Computed values

| Crystal | Space group | System | Functional | Result | measured |
|---|---|---|---|---|---|
| Hf2CN | R-3m | - | DFT-LDA | ρ 13.73 g/cm³; mean nearest-neighbour (NN) spacing 2.259 Å; unit cell dimension a 3.201 Å; cell length c 15.67 Å; average distance from the Hf site to its 6 nearest neighbors 2.263 Å | - |
| Ni | #225 | - | DFT (PBE) | ρ 8.966 g/cm³; mean nearest-neighbour (NN) spacing 2.487 Å; unit cell dimension a 3.516 Å; average distance from the Ni site to its 12 nearest neighbors 2.487 Å | density = 8.89 g/cm³ (fcc), a = 3.52 Å (fcc, 298 K) |
| VWHfC3 | #164 | P-3m1 order with 33% unlike pairs | DFT (PBE) | ρ 11.70 g/cm³; mean nearest-neighbour (NN) spacing 2.175 Å; unit cell dimension a 3.120 Å; cell length c 15.12 Å | - |
| Zn2CaO3 | #156 | - | DFT (PBE) | ρ 4.278 g/cm³; mean nearest-neighbour (NN) spacing 2.030 Å; unit cell dimension a 3.451 Å; cell length c 16.47 Å; average distance from the Ca site to its 4 nearest neighbors 2.193 Å | - |